| formula | space group | case | theory | remark | result |
|---|---|---|---|---|---|
| (001) KZrF<sub>5</sub> surface | Immm | 13.7 Å film | PBEsol | - | surface energy 0.2 J/m2 |
| YMn3Al4O12 | Im-3 | - | r²SCAN+rVV10 | not the ground state | volume 9 Å³/atom |
| Ba2IrAgC | P4/mmm | neutral Ir vacancy, 30-atom cell, from the pure elements | PBEsol | - | formation energy 3.1 eV |
| Sn<sub>3</sub>Ge<sub>3</sub>Si<sub>2</sub>C<sub>4</sub> | P1 | - | r2SCAN | - | density of states within about 0.4 eV of the Fermi level 0.100 states/eV per atom; energy of mixing from Ge3SiC2 and Sn3SiC2 in the Cm structure 23.23 meV/atom |
| YCuIn | P-62m | - | AM05 | - | theoretical band gap 0.0 eV |
| CoNi<sub>3</sub>Cu<sub>4</sub> | Cmm2 | neutral cobalt monovacancy (V<sub>Co</sub>), 32-atom cell | BEEF-vdW | - | density of states within about 0.4 eV of the Fermi level 1.031 states/eV per atom; spin polarisation near the Fermi level -49.31 %; net spin moment of the cell 8.805 μB; largest spin moment on one atom 1.688 μB |
| (001) BaIn<sub>4</sub>Ge<sub>2</sub> surface | P4<sub>2</sub>/mnm | 11.2 Å film | optB88-vdW | - | work function 3.6 eV |
| VCuAl | P4/nmm | substitutional tantalum on the vanadium site (Ta<sub>V</sub>), 1 in 8 | r2SCAN | - | density of states within about 0.4 eV of the Fermi level 0.533 states/eV per atom |
| ilmenite-type LiNbO3 | R-3 | Zn substituting for Nb, 25% Zn | r2SCAN | - | lattice constant a 5.168 Å; lattice constant c 14.48 Å; mean distance from the doped site to its 6 nearest neighbours 2.098 Å; change in volume per atom 0.280 % |
| 4H-NbSe2 | P-6m2 | Zr substituting for Nb (site 3 of 3), 1 in 12 | BEEF-vdW | - | density of states within about 0.4 eV of the Fermi level 0.734 states/eV per atom |
| SrNiIn4 | Cmcm | (110) surface, 12.9 Å film | r2SCAN | - | mean distance to the nearest neighbour 2.796 Å; distance between the film's outermost nuclei 11.90 Å; shortest distance between two atoms 2.530 Å |
| (010) Mg<sub>6</sub>InGa<sub>5</sub> surface | C2/m | 19.3 Å film | r2SCAN | - | mean distance to the nearest neighbour 2.909 Å; distance between the film's outermost nuclei 17.52 Å; shortest distance between two atoms 2.858 Å |
| VH<sub>4</sub>O<sub>2</sub>Cl<sub>2</sub> | C2/m | - | LDA | not the ground state | largest spin moment on one atom 3.058 μB |
| Hf3Si | Pm-3n | Ge substituting for Si, 25% Ge | rSCAN | - | density of states within about 0.4 eV of the Fermi level 0.992 states/eV per atom |
| rocksalt InP | - | substitutional tungsten on the indium site (W<sub>In</sub>), 1 in 16 | HSE06 | doubtful: it includes the strain energy of another functional's geometry | substitution energy 0.5 eV |
| Sc2NbSi2 | P4/mbm | - | optPBE-vdW | - | density of states within about 0.2 eV of the Fermi level 0.817 states/eV per atom |